Simulation summary

According to HSE, an O vacancy near the interface of amorphous La2O3 on amorphous HfO2 (4.9 Å into the amorphous La2O3 from interface 1, at a site bonded to 4 La, Fermi level at the VBM of amorphous La2O3, against O2 molecules) (remark: one site in one model; the defect moves or rebonds away from this site; not converged with the cell's size; a lower structure may be missing; not checked against measurements) has a formation energy (charge +2) of -1.73 eV.
At the rev-vdW-DF2 level, AlBrCl at Al-terminated ZrAl3(110) (D0₂₃ phase) (remark: this method missed its lab check) shows a formation energy (against Al(s), HBr(g), HCl(g) and H2(g)) of -3.48 eV.
At the r2SCAN+rVV10//rev-vdW-DF2 level, Al(N(CH3)2)2 adsorbed on Al/Cu-terminated η2-CuAl(001) (axes b < c < a) (remark: the same calculation in rev-vdW-DF2 missed its lab check) shows a formation energy (against Al(s), CH4(g), NH3(g) and H2(g)) of 1.24 eV.
At the HISS level, a Ga vacancy near the interface of SiO2 on the polar faces of GaN (1.2 Å into the GaN from interface 2, the N face, (000-1), of GaN against SiO2, at a site bonded to 4 N, Fermi level at the VBM of GaN, against α-Ga) (remark: one site in one model; the defect moves or rebonds away from this site; not converged with the cell's size; an unsure charge correction; a hybrid's energy for a metal is a doubtful reference; not checked against measurements) shows a formation energy (charge -3) of 13.14 eV.
According to r2SCAN+rVV10//rev-vdW-DF2, SiHF2 adsorbate on the Si-terminated (021) surface of ZrSi2 (axis setting c < a < b) (remark: the same calculation in rev-vdW-DF2 missed its lab check) has a formation energy (against HF(g), SiH4(g) and H2(g)) of -3.61 eV.
At the r²SCAN level, oxygen interstitial near the heterointerface of an amorphous HfO2 film on amorphous SiO2 (1.3 Å into the amorphous HfO2 from interface 1, bonded to 3 Hf at charge +1, bonded to 1 Hf + 1 Si at charge -2, Fermi level at the VBM of amorphous HfO2, against O2 molecules) (remark: one site in one model; includes a wider rearrangement of the stack; not converged with the cell's size; its depth differs with its charge; not checked against measurements) shows a formation energy (charge -1) of 2.36 eV and a formation energy (charge -2) of 2.74 eV.
At the RPBE//rev-vdW-DF2 level, CH3CH2CH2C on the Mo/Si-terminated (110) surface of tetragonal MoSi2 (remark: the same calculation in rev-vdW-DF2 missed its lab check) shows a formation energy (against CH4(g) and H2(g)) of 3.38 eV.
At the RPBE//rev-vdW-DF2 level, Hf(N(CH3)2)3(C5H5) adsorbed on the mixed Hf–N termination of HfN(100) (remark: the same calculation in rev-vdW-DF2 missed its lab check; some starts fell apart, so it may be short-lived) shows a formation energy (against Hf(N(CH3)2)3Cp(g)) of 0.85 eV and a formation energy (against Hf(s), CH4(g), NH3(g) and H2(g)) of 12.25 eV.
At the rev-vdW-DF2 level, SiF adsorbed on Rh(100) (remark: this method missed its lab check) shows a formation energy (against HF(g), SiH4(g) and H2(g)) of -3.83 eV.
According to r2SCAN+rVV10//rev-vdW-DF2, NH2 adsorbed on Si-terminated tetragonal WSi2(112) precovered with 14.5 Si per nm² (1.24 nm² cell) (remark: the same calculation in rev-vdW-DF2 missed its lab check on clean surfaces; the search may have missed a lower arrangement of the layer) has a formation energy (against NH3(g) and H2(g)) of -1.18 eV and a change in adsorption energy from the clean surface (positive if weaker) of 0.00 eV.
At the HSE level, interstitial O near the interface of SiO2 on Si(111) (0.7 Å into the Si from interface 2, bonded to 2 Si at charge 0, bonded to 2 Si at charge -2, Fermi level at the VBM of Si, against O2 molecules) (remark: one site in one model; the defect moves or rebonds away from this site; not checked against measurements) shows a formation energy (charge 0) of -3.19 eV.
According to rev-vdW-DF2, IrCl adsorbed on the mixed aluminum/iridium-terminated (110) face of IrAl already covered with 3.9 iodine atoms per square nanometer (surface cell area 1.02 nm²) (remark: this method missed its lab check on clean surfaces) has a formation energy (against Ir(s), HCl(g) and H2(g)) of 0.44 eV and a change in adsorption energy from the clean surface (positive if weaker) of 0.30 eV.
According to r2SCAN+rVV10//rev-vdW-DF2, SiH3 adsorbed on silicon-terminated RhSi(011) with the MnP structure (lattice axes b < a < c) and a precoverage of 15.2 Si per nm² (surface cell area 1.58 nm²) (remark: the same calculation in rev-vdW-DF2 missed its lab check on clean surfaces) has a formation energy (against SiH4(g) and H2(g)) of -0.80 eV.
According to HISS, interstitial hydrogen close to the interface of o-HfO2(100) with amorphous Al2O3 (0.2 Å into the amorphous Al2O3 from interface 1, bonded to 1 O at charge +1, bonded to 2 Al at charge -1, Fermi level at the VBM of orthorhombic HfO2, against H2 molecules) (remark: one site in one model; not checked against measurements) has a formation energy (charge +1) of -3.75 eV.
According to r²SCAN, a Si vacancy near the interface of nitrided SiO2 on the polar faces of 4H-SiC (5.8 Å into the 4H-SiC from interface 1, the Si face, (0001), of 4H-SiC against nitrided SiO2, at a site bonded to 4 C, Fermi level at the VBM of 4H-SiC, against Si) (remark: one site in one model; not checked against measurements) has a formation energy (charge -1) of 8.21 eV, a formation energy (charge -2) of 10.17 eV and a formation energy (charge -3) of 12.90 eV.
According to r2SCAN+rVV10, Mo on Al's site near the interface of amorphous Al2O3 on monolayer MoS2 (2.3 Å into the amorphous Al2O3 from interface 1, at a site bonded to 4 O, Fermi level at the VBM of monolayer MoS2, against bcc Mo and fcc Al) (remark: one site in one model; not checked against measurements) has a formation energy (charge +1) of 3.66 eV and a formation energy (charge 0) of 5.82 eV.
At the HISS level, interstitial H in amorphous In-Si oxide (In:Si = 5:1) (mean over sites, Fermi level at the conduction band minimum, against ½H2) (remark: a learned potential made the glass; not checked against measurements) shows a formation energy (charge +1) of -0.70 eV and a formation energy (charge -1, counting only the hydride at -1) of 0.81 eV.
According to r2SCAN+rVV10//rev-vdW-DF2, CoCl on the Si-terminated (111) surface of CoSi2 precovered with 5.4 Co/nm² (surface cell area 1.12 nm²) (remark: the same calculation in rev-vdW-DF2 missed its lab check on clean surfaces) has a formation energy (against Co(s), HCl(g) and H2(g)) of -1.30 eV and a change in adsorption energy from the clean surface (positive if weaker) of -0.24 eV.
According to optB88-vdW//rev-vdW-DF2, the CC(O)CO adsorbate on Ir(100) (remark: the same calculation in rev-vdW-DF2 missed its lab check) has a formation energy (against CH4(g), H2O(g) and H2(g)) of 4.40 eV.
At the HISS level, oxygen interstitial near the heterointerface of an amorphous HfO2 film on amorphous InGa3Zn2O8 (2.5 Å into the amorphous HfO2 from interface 1, bonded to 2 Hf + 1 O at charge +2, bonded to 3 Hf + 1 Zn at charge -2, Fermi level at the VBM of amorphous InGa3Zn2O8, against O2 molecules) (remark: one site in one model; includes a wider rearrangement of the stack; the defect moves or rebonds away from this site; not checked against measurements) shows a formation energy (charge -2) of 6.82 eV.
At the r2SCAN+rVV10//rev-vdW-DF2 level, SiH2I on the Si-terminated (110) surface of Mo3Si precovered with 14.8 F/nm² (surface cell area 1.35 nm²) (remark: the same calculation in rev-vdW-DF2 missed its lab check on clean surfaces; the surface itself rearranges; the layer rearranges into a lower form than its reference; the layer has a lower arrangement that the search missed; may include a further rebuilding of the surface) shows a formation energy (against SiH4(g), HI(g) and H2(g)) of -0.78 eV.
At the HISS level, V_Si near the Si2N2O/Si(001) interface (4-fold Si-coordinated site in Si, 3.5 Å away from interface 2, EF = EV(Si), μ from elemental Si) (remark: one site in one model; includes a wider rearrangement of the stack; its rebonding leaves an atom further out short of a bond; not checked against measurements) shows a formation energy (charge +2) of 2.33 eV and a formation energy (charge +1) of 2.12 eV.
According to HISS, an O2 molecule at an interstitial site in amorphous InGaZnO with an In:Ga:Zn ratio of 1:4:1 (located by a void, where at net charge 0 it sits as triplet molecular O2, one O free of metal bonds and the other forming a 2.50 Å In–O bond, electron chemical potential at the CBM, gaseous O2 as reference state) (remark: a learned potential made the glass; not checked against measurements, and a related check on crystals missed; without dispersion; one site in one model) has a formation energy (charge 0) of 1.38 eV, a formation energy (charge -1) of -0.07 eV and a formation energy (charge -2) of -1.41 eV.
According to r²SCAN, interstitial H near the interface of Si3N4 on the polar faces of GaN (2.5 Å into the GaN from interface 2, the N face, (000-1), of GaN against Si3N4, bonded to 1 N at charge +1, bonded to 2 Ga at charge -1, Fermi level at the VBM of GaN, against H2 molecules) (remark: one site in one model; not checked against measurements) has a formation energy (charge +1) of -1.04 eV and a formation energy (charge -1) of 3.86 eV.
According to HISS, interstitial O near the SiO2/Si0.5Ge0.5(001) interface, with the Si0.5Ge0.5 strained to Si (7.0 Å into the Si0.5Ge0.5 from interface 2, bonded to 2 Si at charge 0, Fermi level at the VBM of Si0.5Ge0.5, against O2 molecules) (remark: one site in one model; not converged with the cell's size; not checked against measurements) has a formation energy (charge 0) of -3.10 eV.
According to rev-vdW-DF2, NiCl adsorbed on the mixed nickel/silicon-terminated (111) face of NiSi already covered with 2.6 hydrogen atoms per square nanometer (surface cell area 1.16 nm²) (remark: this method missed its lab check on clean surfaces; the layer rearranges into a higher form than its reference, and a lower one may exist) has a formation energy (against Ni(s), HCl(g) and H2(g)) of -1.58 eV and a change in adsorption energy from the clean surface (positive if weaker) of 0.32 eV.
According to optB88-vdW//rev-vdW-DF2, atomic H adsorbed on Si-terminated IrSi(011) (axes b < a < c) precovered with 5.1 F per nm² (1.57 nm² cell) (remark: the same calculation in rev-vdW-DF2 missed its lab check on clean surfaces) has a formation energy (against H2(g)) of -0.52 eV and a change in adsorption energy from the clean surface (positive if weaker) of -0.24 eV.
At the HSE level, the H interstitial at SiO2/polar Al0.25Ga0.75N interfaces (3.4 Å into the Al0.25Ga0.75N from interface 1, the metal face, (0001), of Al0.25Ga0.75N against SiO2, bonded to 1 N at charge +1, bonded to 2 Al + 1 Ga at charge -1, Fermi level at the VBM of Al0.25Ga0.75N, against H2 molecules) (remark: one site in one model; its depth differs with its charge; not checked against measurements) shows a formation energy (charge +1) of -0.86 eV and a formation energy (charge -1) of 4.73 eV.
At the HSE level, Mg on Al's site near the interface of amorphous Al2O3 on amorphous InGaZnO4 (0.5 Å into the amorphous Al2O3 from interface 2, at a site bonded to 4 O, Fermi level at the VBM of amorphous InGaZnO4, against hcp Mg and fcc Al) (remark: one site in one model; a hybrid's energy for a metal is a doubtful reference; not checked against measurements) shows a formation energy (charge +1) of 2.38 eV and a formation energy (charge -1) of 4.76 eV.
According to optB88-vdW//rev-vdW-DF2, CH3CH(CH3)NCHCH adsorbed on the Al-terminated NiAl(100) surface (remark: the same calculation in rev-vdW-DF2 missed its lab check) has a formation energy (against CH4(g), NH3(g) and H2(g)) of 2.29 eV.
According to HSE, Hf-site Zn near the a-HfO2/a-In3GaZn2O8 interface (site 2.5 Å deep on the a-HfO2 side of interface 2, coordinated by 7 O, EF = E_VBM(a-In3GaZn2O8), μ_Zn and μ_Hf from bulk hcp Zn and hcp Hf) (remark: one site in one model; includes a wider rearrangement of the stack; a hybrid's energy for a metal is a doubtful reference; not checked against measurements) has a formation energy (charge 0) of 9.34 eV.
According to HISS, interstitial N atom in the vicinity of the SiO2/Si3N4 interface (1.7 Å into the amorphous SiO2 from interface 1, bonded to 3 Si at charge +1, bonded to 2 Si at charge -3, Fermi level at the VBM of amorphous Si3N4, against N2 molecules) (remark: one site in one model; includes a wider rearrangement of the stack; the defect moves or rebonds away from this site; not converged with the cell's size; not checked against measurements) has a formation energy (charge +1) of 3.95 eV and a formation energy (charge 0) of 4.18 eV.